Computed values

TPSS run on tetragonal Zn2SSe (space group P-4m2) finished: calculated band gap = 1.86 eV